{"formula": "orthorhombic Ir5Ru2Cr", "sg": "No. 42", "xc": "r²SCAN", "number of 3d electrons per chromium atom in filled states": 5.0, "barycentre of the filled part of the Cr 3d band referenced to the Fermi energy [eV]": -2.53, "number of 4d electrons per ruthenium atom in filled states": 7.2, "barycentre of the filled part of the Ru 4d band referenced to the Fermi energy [eV]": -3.48, "number of 5d electrons per iridium atom in filled states": 7.8, "barycentre of the filled part of the Ir 5d band referenced to the Fermi energy [eV]": -4.08}
{"formula": "rhombohedral Au2Pd7La3", "sg": "No. 166", "xc": "r²SCAN", "Fermi-level density of states g(E_F) in the presence of SOC [per eV per atom]": 0.50}
{"formula": "YFe2Al10", "sg": "Cmcm", "xc": "r²SCAN", "average volume per atom [Å³ per atom]": 15.3}
{"formula": "tetragonal In2AgIr2La5", "sg": "No. 127", "xc": "r²SCAN", "abs. cross section per particle volume (small sphere in water, 400–700 nm) [μm²/μm³]": 17, "abs. cross section per particle volume (small sphere in water, 700–1350 nm) [μm²/μm³]": 5.4}